Task: estimate the RPBE on rescaled r2SCAN geometries result for cleavage on the (10-10) plane of Ti2AlC in P63/mmc (MAX-phase structure, a corrugated cut whose sides interlock by 0.88 Å, with Al outermost on both sides) (remark: not checked against measurements; may be of another magnetic state; this cut was chosen for its relaxed work, and a flat one may break fewer bonds).
Answer: rigid decohesion energy (sum over both surfaces, no relaxation) 3.79 J/m^2 and maximum traction under rigid separation (estimated at the r2SCAN peak-traction opening) 27.7 GPa